Relaxed structures from a DFT study of a Ge vacancy near the interface of SiO2 on Si0.5Ge0.5(001) strained to Si

They can include metastable forms and reference structures, such as a clean host or a free molecule. Learned potentials proposed many of the starting structures, and made any amorphous part.

A periodic cell (Ge87H12O138Si178, charge -2), relaxed in HSE06:
415
Lattice="10.8886 10.8886 0 -10.8886 10.8886 0 0.5626 0.159 30.5215" pbc="T T T"
O 2.322 8.712 -0.001
O -8.028 8.139 0.17
O -2.508 2.71 0.275
O -2.434 13.432 0.266
Si 3.687 9.481 0.555
H 2.23 13.65 0.622
Si 4.393 15.004 0.595
Si 1.696 17.951 0.619
Si -3.235 7.463 0.735
Si -6.928 9.278 0.67
Si -9.57 12.102 0.723
Si -6.445 15.005 0.747
Si 9.097 9.1 0.76
Si -3.387 12.186 0.796
Si 7.288 12.466 0.766
Si -3.48 18.252 0.78
Si -1.472 3.87 0.871
Si 1.467 12.419 0.857
Si -1.478 14.641 0.861
Si 2.723 5.407 1.769
Ge 5.416 8.226 1.841
Ge -5.206 8.148 1.907
Si 2.799 16.245 1.876
Si -2.663 5.55 1.992
Si -0.412 8.748 2.001
Si -8.076 10.847 2.021
Ge -5.047 13.513 2.044
Si -2.648 16.366 1.989
Ge 0.106 19.101 1.966
Ge 0.129 2.681 2.142
Si -2.241 10.497 2.122
Si 8.255 10.83 2.115
Si 2.749 10.948 2.118
Ge 5.712 13.697 2.061
Ge -0.02 13.516 2.293
Ge 4.098 6.71 3.254
Ge -1.198 6.873 3.341
Ge 4.202 17.649 3.294
Si 1.631 4.068 3.361
Si -9.414 9.531 3.428
Si -3.931 9.486 3.428
Si 1.37 9.545 3.409
Si 6.776 9.539 3.388
Ge -6.655 12.246 3.374
Ge 4.215 12.315 3.412
Si 1.503 14.963 3.408
Ge -1.22 17.656 3.413
Si -3.869 4.17 3.482
Ge 9.628 12.184 3.52
Si -3.901 15.005 3.481
Ge -1.368 12.123 3.65
Ge 0.208 5.432 4.736
Si -8.021 8.157 4.742
Si 2.818 8.174 4.699
Si 8.232 8.191 4.736
Si -2.574 2.766 4.848
Ge 5.514 5.45 4.788
Si -2.589 8.156 4.829
Ge -5.289 10.858 4.818
Si -8.008 13.617 4.805
Si 2.865 13.679 4.829
Ge 5.542 16.323 4.834
Ge 5.53 10.893 4.866
Si -2.609 13.671 4.917
Ge 0.152 16.293 4.854
Ge 0.128 21.703 4.901
Ge 0.146 10.842 4.977
Si -1.203 4.111 6.183
Ge -3.925 6.797 6.246
Ge 1.553 6.806 6.196
Si -6.704 9.502 6.179
Si 4.116 9.508 6.175
Si 9.566 9.487 6.215
Ge -9.337 12.232 6.229
Ge 6.968 12.272 6.241
Si -6.707 14.975 6.216
Ge -3.937 17.69 6.199
Ge 1.554 17.703 6.219
Si -1.289 9.49 6.28
Ge -3.957 12.267 6.271
Ge 1.551 12.28 6.269
Si -1.23 14.967 6.274
Si 4.182 14.997 6.251
Ge 0.152 2.757 7.615
Si -2.571 5.387 7.611
Si 2.862 5.421 7.629
Ge -5.323 8.206 7.632
Ge 0.137 8.159 7.629
Ge 5.549 8.211 7.594
Si -8.033 10.822 7.615
Si 2.849 10.844 7.637
Si 8.284 10.856 7.638
Ge 5.576 13.657 7.64
Si -2.595 16.308 7.623
Ge 0.109 19.067 7.606
Si -2.607 10.863 7.659
Ge 0.147 13.644 7.685
Ge -5.334 13.666 7.653
Si 2.857 16.32 7.662
Si 1.538 4.074 9.03
Ge -1.247 6.766 9.028
Ge 4.192 6.815 9.045
Si 1.504 9.514 9.032
Si 6.931 9.535 9.028
Ge -6.727 12.246 9.011
Ge 4.184 12.248 9.016
Ge 9.633 12.253 9.036
Si -3.914 14.979 9.043
Si 6.99 14.966 9.04
Ge -1.252 17.67 9.03
Si 1.502 20.398 9.017
Si -3.951 9.541 9.052
Ge -1.267 12.244 9.075
Si 1.541 14.974 9.066
Ge 4.193 17.709 9.071
Si 2.868 2.744 10.44
Ge 0.146 5.381 10.441
Si -2.6 8.165 10.396
Si 2.843 8.208 10.449
Si 8.28 8.175 10.392
Ge -5.344 10.897 10.442
Ge 5.559 10.89 10.442
Si 2.882 13.631 10.448
Ge 0.14 21.737 10.442
Ge 0.137 10.838 10.461
Si 8.297 13.635 10.469
Si -2.602 13.652 10.475
Ge -5.288 16.312 10.452
Ge 0.14 16.288 10.454
Ge 5.612 16.302 10.452
Si 2.828 19.097 10.458
Si 4.214 4.077 11.844
Ge 1.538 6.773 11.846
Si -1.296 9.484 11.804
Si 9.593 9.494 11.793
Si -6.739 9.583 11.842
Si 4.159 9.579 11.841
Ge -9.336 12.237 11.844
Ge 1.558 12.235 11.846
Si -1.234 4.07 11.866
Ge -3.888 6.806 11.866
Ge -3.984 12.292 11.878
Ge 6.918 12.281 11.882
Si -1.239 14.968 11.871
Si 4.224 14.963 11.851
Ge -3.89 17.698 11.863
Ge 1.531 17.667 11.864
Ge 0.168 2.724 13.245
Ge 0.065 8.121 13.203
Ge -5.325 8.245 13.18
Ge 5.569 8.246 13.184
Si -2.666 10.805 13.168
Si 8.234 10.8 13.181
Ge 0.168 13.614 13.24
Ge 0.054 19.02 13.21
Si -2.548 5.412 13.281
Si 2.915 5.407 13.252
Si -8.031 10.89 13.321
Si 2.864 10.887 13.32
Si -2.553 16.306 13.285
Si 2.915 16.293 13.253
Ge -5.346 13.69 13.366
Ge 5.551 13.682 13.367
Ge -1.284 12.14 14.498
Ge 9.616 12.138 14.51
Si 1.587 4.064 14.631
Ge 4.261 6.856 14.621
Si 1.458 9.449 14.55
Si -3.987 9.539 14.645
Si 1.587 14.947 14.63
Ge 4.255 17.744 14.619
Si 1.453 20.342 14.555
Si 6.907 9.529 14.655
Si -3.877 15.037 14.731
Si 7.016 15.032 14.729
Ge -1.251 6.782 14.75
Ge -6.73 12.288 14.821
Ge 4.163 12.285 14.823
Ge -1.261 17.674 14.759
Si 0.047 10.728 15.857
Si 0.048 21.609 15.876
Si 2.8 8.175 15.969
Si -2.523 13.547 15.953
Si 8.37 13.546 15.955
Si 2.793 19.06 15.969
Ge 0.246 5.379 16.067
Ge -5.074 5.716 16.106
Ge 5.819 5.721 16.116
Si -2.639 8.241 16.06
Si 8.234 8.227 16.089
Ge 0.243 16.265 16.06
Si 3.006 2.999 16.21
Ge -5.272 10.884 16.164
Ge 5.62 10.878 16.166
Si 3.004 13.883 16.212
O 1.075 0.855 16.637
O 1.074 11.769 16.593
Si -0.808 3.607 17.224
Si -0.816 14.5 17.225
Si 4.229 4.605 17.341
Si -1.463 9.755 17.345
Si 4.225 15.493 17.341
Si 1.829 6.576 17.375
Si -6.905 9.6 17.355
Si 3.984 9.603 17.363
Si 9.42 9.742 17.355
Si -3.578 12.059 17.41
Si 7.315 12.052 17.404
Si 1.821 17.458 17.375
Si 0.804 2.013 17.733
O 2.293 2.667 17.703
Si 0.798 12.898 17.719
O 2.287 13.552 17.705
Ge -3.943 7.183 17.758
Ge 6.931 7.174 17.806
O 3.068 5.637 17.897
O -2.475 10.938 17.897
O 8.416 10.934 17.902
O 3.064 16.525 17.896
H 3.074 10.565 18.042
H -7.81 10.555 18.051
H -1.235 4.013 18.574
O -5.87 14.861 18.617
H -1.254 14.914 18.57
O 5.011 14.855 18.619
O 1.11 7.208 18.691
O -0.898 8.95 18.661
O -4.077 12.908 18.714
O 6.804 12.899 18.702
O 1.086 18.073 18.69
O -0.906 19.831 18.676
Si -5.538 8.557 18.88
Si 5.323 8.551 18.912
O 0.355 1.285 19.102
O 0.343 12.124 19.064
O -3.342 4.475 19.388
O -1.283 6.408 19.439
Si -0.251 7.667 19.416
Si -4.575 14.293 19.385
Si 6.323 14.293 19.362
Si -0.257 18.551 19.434
O -3.352 15.364 19.457
O -1.302 17.303 19.503
Si -2.864 6.022 19.624
O -4.947 9.854 19.72
Si -2.88 16.912 19.701
O 5.935 9.835 19.755
O -6.095 7.529 20.037
O 4.728 7.54 20.068
Si 0.058 12.131 20.647
Si 0.05 1.256 20.679
O 0.154 8.14 20.907
O -5.071 13.995 20.876
O 5.865 14.002 20.867
O 0.183 19.039 20.91
O -1.531 12.085 21.004
O 9.345 12.06 21.013
O -3.115 6.312 21.212
Si -5.237 10.415 21.214
Si 5.654 10.4 21.25
O 0.708 13.484 21.209
O 0.663 2.603 21.294
O -10.17 10.783 21.262
O 0.707 10.768 21.252
O -6.245 11.672 21.278
O 4.682 11.683 21.305
O -3.127 17.196 21.297
O 3.294 13.856 21.54
Si -6.278 7.671 21.642
O -7.639 13.845 21.586
Si 4.562 7.674 21.677
Si 4.756 13.238 21.748
O -3.84 10.921 21.818
Si -6.174 13.218 21.753
Si 0.035 9.428 21.873
O 7.061 10.865 21.864
O 1.626 15.85 21.936
Si 0.068 20.322 21.881
O 1.595 4.961 22.016
O -5.927 9.203 22.047
O 3.091 18.141 21.985
O 3.05 7.255 22.053
O 4.927 9.206 22.078
O -1.546 9.71 22.097
O 9.377 9.698 22.133
Si -2.284 11.148 22.102
Si 8.615 11.124 22.128
Si 1.821 14.232 22.097
Si 1.789 3.343 22.172
O -5.306 6.694 22.47
O 5.537 6.691 22.491
Si -3.813 6.121 22.665
Si -3.87 17.001 22.733
Si 2.396 16.955 22.832
Si 2.352 6.076 22.911
O -3.848 4.568 23.141
O -3.931 15.444 23.186
O 0.745 9.141 23.281
O -5.64 13.37 23.271
O 5.283 13.419 23.266
O 0.809 20.028 23.273
O -2.129 11.832 23.545
O 8.777 11.828 23.56
O 1.57 13.707 23.597
O 3.547 16.123 23.599
O 1.558 2.819 23.678
O 3.494 5.244 23.695
O -3.086 6.993 23.815
O -3.203 17.841 23.947
O 1.383 6.725 24.017
O 1.45 17.592 23.961
Si -4.681 14.352 24.131
Si 6.27 14.395 24.104
H 1.979 14.146 24.347
H 1.946 3.267 24.433
Si 0.691 18.928 24.446
Si 0.681 8.094 24.507
O -0.831 18.514 24.662
O -0.828 7.738 24.874
O -3.641 13.436 24.947
O 7.278 13.456 24.942
Si -2.752 12.088 25.005
Si 8.184 12.118 25.026
Si 3.981 16.025 25.145
Si 3.951 5.105 25.23
Si -2.295 7.209 25.213
O -5.578 15.138 25.218
O 5.387 15.246 25.157
Si -2.251 18.082 25.239
O -3.651 10.802 25.435
O 7.318 10.826 25.512
H 3.371 10.298 25.613
O 1.395 8.737 25.789
O 2.784 15.165 25.817
O 4.11 17.496 25.776
O 1.29 19.525 25.798
O 2.728 4.32 25.943
O 4.202 6.56 25.852
O -2.237 5.774 25.97
O -1.506 12.339 25.994
O 9.453 12.389 25.983
O -2.128 16.689 26.064
O -2.964 8.347 26.158
O 8.153 8.406 26.214
O 5.652 8.745 26.195
O -5.463 8.878 26.195
H -8.12 10.615 26.341
Si -4.004 9.562 26.427
Si 7.031 9.552 26.481
Si 2.527 9.589 26.58
O 0.82 13.633 26.598
O 0.774 2.839 26.845
Si 4.704 7.649 26.933
Si -6.342 7.698 26.892
Si -8.783 9.449 26.935
Si -0.64 13.114 27.11
Si 2.098 14.476 27.109
Si -0.712 2.28 27.2
Si 2.057 3.716 27.292
O 3.419 8.504 27.427
O -1.617 3.592 27.504
Si -1.962 5.18 27.459
O -7.66 8.409 27.504
O 1.859 10.7 27.541
O -1.468 14.462 27.503
Si -1.863 16.043 27.53
O 3.203 13.52 27.78
O -3.981 10.174 27.923
O -7.732 13.618 27.941
O 5.307 15.102 27.862
O -0.719 6.033 28.045
O -5.492 6.884 28.004
O 6.944 10.148 27.989
O -5.524 15.044 28
O 5.479 6.829 28.101
O 5.488 12.375 28.135
O 1.679 15.625 28.146
O 1.077 20.846 28.072
O -0.638 16.881 28.205
O 1.678 4.95 28.261
O -3.302 5.401 28.315
O -0.344 12 28.261
O 10.338 12.066 28.38
O -5.472 12.353 28.356
Si 4.659 13.729 28.445
O -3.217 16.221 28.378
Si -6.269 13.737 28.623
Si 6.009 16.387 28.587
Si -4.796 16.324 28.695
Si 0.904 11.085 28.794
Si 6.168 11.168 28.994
Si 0.498 5.729 29.078
Si 11.003 10.761 29.1
Si -4.698 11.095 29.051
Si 0.624 16.386 29.102
O 0.514 9.668 29.47
O 1.052 7.103 29.702
O 9.893 9.739 29.699
O 5.022 10.354 29.804
O 1.436 17.585 29.807
H -3.206 7.196 29.926
O -5.771 10.191 29.854
O 1.651 11.984 29.898
H -3.103 18.154 29.856
O -3.544 11.681 30.009
O 7.237 11.858 29.977
O 4.568 13.969 30.034
O -0.078 4.682 30.148
H 2.504 2.204 30.22
O -6.428 14.027 30.195
O 0.034 15.34 30.167
O 5.693 16.29 30.169
O -5.034 16.228 30.291
Si 1.255 8.553 30.434
O -9.958 11.213 30.407

A periodic cell (Ge87H12O138Si178, charge -3, net moment 1 μB), relaxed in HSE06:
415
Lattice="10.8886 10.8886 0 -10.8886 10.8886 0 0.5626 0.159 30.5215" pbc="T T T"
O 2.863 8.167 0.123
O -8.015 8.163 0.176
O -2.52 2.642 0.252
O -2.509 13.538 0.306
Si 1.716 7.075 0.618
Si 3.932 9.309 0.646
Si 1.711 17.969 0.635
Si -6.934 9.317 0.678
Si 4.428 15.038 0.665
Si -6.478 15.052 0.652
Si -1.684 9.043 0.837
Si 1.347 12.092 0.758
Si -9.567 12.152 0.758
Si -3.593 12.398 0.818
Si 7.292 12.413 0.796
Si -3.368 18.238 0.808
Si -1.735 20.01 0.796
Si -1.46 3.76 0.865
Si -3.323 7.3 0.868
Si -1.441 14.654 0.889
Si 2.799 5.377 1.885
Si 2.831 16.289 1.906
Ge -5.234 8.213 1.977
Ge 5.62 8.218 1.964
Si -8.071 10.891 2.036
Si -2.57 16.375 2.04
Ge 0.148 19.123 2
Si -2.49 5.466 2.104
Ge 0.132 8.052 2.093
Si 2.795 10.814 2.065
Ge -5.182 13.666 2.067
Ge 5.723 13.663 2.083
Ge 0.155 2.716 2.215
Si -2.581 10.779 2.159
Si 8.309 10.843 2.172
Ge 0.12 13.497 2.204
Ge -6.665 6.772 3.345
Ge 4.181 6.772 3.321
Ge 4.212 12.248 3.379
Ge -6.737 12.349 3.414
Si 1.553 14.955 3.406
Si -3.848 4.132 3.498
Si 1.32 4.407 3.488
Si 1.503 9.446 3.472
Si -3.95 9.49 3.54
Si -9.395 9.569 3.457
Si 6.881 9.558 3.49
Si -3.878 15.032 3.491
Ge -1.17 17.683 3.46
Ge -1.257 1.353 3.584
Ge -1.25 12.129 3.595
Ge -0.843 6.328 3.686
Si 2.753 2.929 4.754
Ge -5.304 5.431 4.848
Si -2.454 8.038 4.754
Si 2.802 8.046 4.843
Si -8.011 8.188 4.766
Ge -5.353 10.902 4.848
Si 2.89 13.633 4.813
Ge -5.347 16.322 4.832
Si -2.586 19.091 4.813
Si -2.502 2.862 4.945
Ge 0.153 10.743 4.938
Ge -10.738 10.86 4.931
Ge 5.531 10.882 4.899
Si -2.569 13.637 4.868
Ge 0.189 16.274 4.859
Si -1.064 4.407 6.032
Ge 1.311 6.423 5.963
Ge 1.526 1.468 6.226
Si 4.15 4.117 6.242
Ge -3.879 6.818 6.237
Si -6.735 9.543 6.22
Si 4.125 9.463 6.198
Ge 1.548 12.226 6.225
Ge 6.994 12.298 6.23
Si 4.204 14.972 6.236
Ge -3.921 17.704 6.225
Ge 1.577 17.699 6.226
Si -1.262 9.399 6.274
Ge -3.925 12.256 6.256
Si -1.22 14.949 6.255
Si -1.273 20.408 6.263
Ge 0.226 8.033 7.54
Ge 0.081 2.899 7.557
Si -2.55 5.357 7.587
Si 2.823 5.492 7.609
Ge -5.313 8.217 7.609
Ge 5.568 8.215 7.633
Si -2.577 10.822 7.624
Si 2.847 10.815 7.632
Si -8.063 10.901 7.606
Ge -5.321 13.669 7.62
Ge 5.593 13.651 7.649
Si -2.581 16.293 7.617
Ge 0.144 19.071 7.625
Si 8.299 10.889 7.653
Ge 0.16 13.609 7.655
Si 2.882 16.304 7.65
Si 1.553 4.093 9.008
Ge -1.244 6.771 8.993
Ge 4.192 6.806 9.05
Si -3.938 9.537 9.041
Si 1.492 9.458 8.992
Si 6.957 9.549 9.036
Ge 4.18 12.239 8.999
Ge -6.71 12.267 9.007
Ge 9.655 12.315 9.012
Si -3.91 14.972 9.035
Si 1.549 14.955 9.04
Si 6.994 14.986 9.037
Ge -1.238 17.667 9.022
Si 1.511 20.438 9.018
Ge -1.259 12.219 9.053
Ge 4.208 17.713 9.055
Si 2.868 2.762 10.427
Ge 0.147 5.389 10.419
Si -2.585 8.158 10.38
Si 2.849 8.209 10.445
Si 8.296 8.176 10.391
Ge 0.15 10.807 10.433
Ge -5.332 10.899 10.425
Ge 5.56 10.894 10.437
Si 2.886 13.622 10.438
Ge -5.277 16.312 10.449
Ge 0.152 16.274 10.435
Si 2.842 19.113 10.436
Ge 0.13 21.767 10.43
Si -2.59 13.637 10.455
Si 8.297 13.651 10.464
Ge 5.61 16.303 10.451
Si 4.22 4.079 11.837
Ge 1.537 6.771 11.835
Si -1.293 9.481 11.793
Si 9.603 9.505 11.784
Si -6.726 9.586 11.832
Si 4.161 9.58 11.836
Ge -9.324 12.243 11.833
Ge 1.558 12.22 11.827
Si 4.218 14.966 11.843
Ge 1.54 17.673 11.836
Si -1.226 4.082 11.856
Ge -3.881 6.809 11.854
Ge -3.975 12.287 11.87
Ge 6.919 12.292 11.87
Si -1.232 14.959 11.855
Ge -3.877 17.695 11.858
Ge 0.173 2.728 13.231
Si 2.916 5.409 13.243
Ge 0.069 8.122 13.196
Ge -5.315 8.246 13.171
Ge 5.575 8.244 13.174
Si -2.657 10.801 13.164
Si 8.23 10.804 13.167
Ge 0.176 13.607 13.225
Si 2.913 16.298 13.243
Ge 0.064 19.022 13.19
Si -2.544 5.414 13.273
Si -8.025 10.892 13.31
Si 2.867 10.888 13.314
Si -2.54 16.303 13.275
Ge -5.341 13.688 13.355
Ge 5.549 13.686 13.36
Si 1.46 9.45 14.545
Ge -1.274 12.139 14.491
Ge 9.615 12.142 14.492
Si 1.461 20.34 14.543
Si 1.592 4.062 14.625
Ge 4.26 6.857 14.611
Si -3.982 9.536 14.643
Si 6.909 9.534 14.643
Si 1.587 14.95 14.621
Ge 4.259 17.748 14.61
Ge -1.252 6.785 14.746
Si -3.872 15.034 14.717
Si 7.017 15.035 14.719
Ge -1.248 17.676 14.744
Ge -6.726 12.289 14.815
Ge 4.161 12.288 14.818
Si 0.049 10.723 15.856
Si -2.52 13.546 15.94
Si 8.369 13.546 15.944
Si 0.049 21.611 15.854
Si 2.8 8.173 15.964
Si 2.798 19.062 15.963
Ge 0.247 5.381 16.055
Ge -5.074 5.715 16.1
Ge 5.817 5.715 16.101
Si -2.646 8.233 16.067
Si 8.247 8.234 16.067
Ge 0.249 16.27 16.055
Si 3.006 2.996 16.208
Ge -5.269 10.882 16.158
Ge 5.621 10.88 16.159
Si 3.003 13.885 16.207
O 1.077 0.865 16.605
O 1.072 11.753 16.614
Si -0.812 3.613 17.213
Si -0.816 14.504 17.21
Si 4.229 4.605 17.336
Si -1.466 9.749 17.339
Si 9.427 9.749 17.341
Si 4.227 15.493 17.335
Si 1.827 6.573 17.369
Si -6.903 9.602 17.354
Si 3.988 9.598 17.356
Si -3.572 12.056 17.395
Si 7.317 12.054 17.398
Si 1.828 17.461 17.37
Si 0.796 2.012 17.71
O 2.287 2.662 17.704
Si 0.792 12.905 17.714
O 2.282 13.556 17.702
Ge -3.955 7.178 17.772
Ge 6.94 7.176 17.772
O 3.069 5.638 17.897
O -2.471 10.938 17.895
O 8.418 10.935 17.896
O 3.07 16.526 17.898
H -7.808 10.557 18.048
H 3.085 10.555 18.053
H -1.238 4.015 18.565
O -5.871 14.864 18.618
H -1.247 14.909 18.561
O 5.016 14.857 18.614
O 1.099 7.195 18.689
O -0.9 8.95 18.662
O -4.075 12.906 18.7
O 6.812 12.901 18.705
O 1.1 18.082 18.691
O -0.899 19.838 18.664
Si 5.342 8.549 18.893
Si -5.554 8.55 18.893
O 0.325 1.256 19.062
O 0.322 12.157 19.071
O -3.343 4.474 19.419
Si -0.253 7.668 19.417
Si -4.566 14.293 19.366
Si 6.322 14.291 19.363
O -3.343 15.364 19.429
Si -0.251 18.557 19.42
O -1.295 6.416 19.474
O -1.292 17.305 19.48
Si -2.876 6.025 19.651
O -4.95 9.838 19.741
O 5.939 9.843 19.738
Si -2.873 16.916 19.655
O -6.134 7.535 20.057
O 4.773 7.532 20.062
Si 0.043 1.259 20.642
Si 0.039 12.149 20.65
O 0.169 8.153 20.902
O -5.044 13.988 20.865
O 5.845 13.997 20.866
O 0.173 19.045 20.904
O -1.547 12.087 21.025
O 9.346 12.087 21.017
O 0.679 2.616 21.21
O -3.131 6.308 21.247
Si -5.24 10.405 21.231
Si 5.651 10.411 21.227
O -10.179 10.792 21.243
O 0.705 10.789 21.243
O 0.674 13.502 21.229
O -3.13 17.205 21.25
O -6.234 11.672 21.29
O 4.659 11.68 21.288
O -7.622 13.854 21.535
O 3.265 13.86 21.53
Si -6.308 7.673 21.661
Si 4.59 7.678 21.665
Si -6.161 13.227 21.734
Si 4.727 13.234 21.733
O -3.84 10.896 21.845
O 7.052 10.898 21.839
O 1.612 4.974 21.929
Si 0.051 9.442 21.864
Si 0.056 20.335 21.866
O 3.07 7.269 22.023
O 1.607 15.858 21.955
O 3.063 18.154 22.028
Si 1.798 3.356 22.094
O -5.944 9.203 22.07
O 4.947 9.211 22.067
O -1.53 9.71 22.111
O 9.364 9.715 22.112
Si -2.286 11.138 22.122
Si 8.606 11.143 22.117
Si 1.801 14.24 22.107
O -5.338 6.688 22.485
O 5.56 6.702 22.501
Si -3.847 6.111 22.69
Si -3.84 17.002 22.694
Si 2.351 6.082 22.847
Si 2.348 16.972 22.864
O -3.895 15.443 23.149
O -3.897 4.556 23.159
O 0.784 9.162 23.264
O -5.65 13.404 23.26
O 5.231 13.413 23.26
O 0.79 20.057 23.266
O 1.544 2.837 23.597
O 3.486 5.251 23.64
O -2.139 11.813 23.571
O 8.75 11.824 23.563
O 1.564 13.71 23.608
O 3.485 16.149 23.661
O 1.353 6.709 23.94
O -3.138 6.958 23.872
O -3.121 17.833 23.882
O 1.354 17.607 23.957
Si -4.669 14.379 24.104
Si 6.215 14.379 24.11
H 1.971 3.26 24.347
H 1.989 14.137 24.357
Si 0.68 8.082 24.457
Si 0.686 18.986 24.466
O -0.848 7.767 24.78
O -0.843 18.677 24.793
O -3.657 13.444 24.938
O 7.223 13.435 24.94
Si -2.776 12.09 25.022
Si 8.116 12.088 25.017
Si 3.934 5.109 25.176
Si -2.282 7.224 25.222
O -5.549 15.218 25.168
O 5.338 15.214 25.18
Si 3.933 15.996 25.195
Si -2.268 18.108 25.232
O -3.685 10.811 25.463
O 7.219 10.798 25.454
O 2.749 4.219 25.835
O 4.087 6.564 25.834
O 1.396 8.659 25.761
O 2.746 15.099 25.847
O 1.404 19.569 25.766
O 4.085 17.446 25.865
O -2.134 5.824 26.027
O -1.536 12.342 26.021
O 9.355 12.344 26.014
O -2.092 16.708 26.034
O -2.926 8.373 26.171
O 7.961 8.356 26.185
O -5.437 8.83 26.241
O 5.454 8.828 26.227
H -8.021 10.623 26.43
H 2.853 10.61 26.414
Si -3.995 9.559 26.456
Si 6.896 9.552 26.451
O 0.8 2.671 26.689
O 0.801 13.54 26.718
Si 4.568 7.654 26.933
Si -6.321 7.659 26.953
Si 2.159 9.437 26.957
Si -8.723 9.453 26.968
Si -0.702 2.234 27.158
Si 2.07 3.557 27.151
Si -0.704 13.1 27.178
Si 2.07 14.435 27.163
O -1.497 3.616 27.474
Si -1.87 5.199 27.504
O 3.26 8.381 27.546
O -1.486 14.492 27.499
Si -1.86 16.075 27.513
O -7.631 8.389 27.563
O -7.699 13.511 27.831
O 3.191 13.508 27.849
O 6.921 10.171 27.947
O -5.53 15.041 27.921
O 5.351 15.059 27.937
O -5.448 6.845 28.05
O 5.442 6.83 28.023
O -3.958 10.171 27.954
O 1.657 4.748 28.136
O 1.088 9.927 28.059
O 1.66 15.632 28.146
O 1.095 20.835 28.071
O -0.638 6.036 28.162
O -0.64 16.909 28.202
O -3.238 5.38 28.334
O -5.459 12.346 28.289
O 5.443 12.363 28.285
O -3.237 16.265 28.321
O -0.549 12.019 28.375
O 10.358 12.056 28.364
Si -6.262 13.724 28.543
Si 4.631 13.733 28.549
Si -4.819 16.339 28.612
Si 6.071 16.351 28.63
Si -4.7 11.119 29.046
Si 6.18 11.121 29.037
Si 0.607 5.529 29.09
Si 0.147 10.731 29.11
Si 11.04 10.772 29.105
Si 0.618 16.407 29.108
O 9.941 9.757 29.731
O 1.435 6.711 29.8
O -0.917 9.703 29.764
O 5.094 10.23 29.834
O 1.446 17.591 29.822
O -5.768 10.214 29.854
H -3.069 18.149 29.893
H -3.043 7.204 29.956
O -3.607 11.793 30.009
O 7.273 11.771 30.012
O -0.029 4.478 30.112
O -6.436 14.057 30.107
O 4.452 14.059 30.117
O 0.012 15.357 30.153
O -5.076 16.268 30.205
O 5.801 16.274 30.224
H 2.507 2.294 30.286
H 2.548 13.155 30.326
O 1.003 11.247 30.36
O -9.9 11.262 30.379
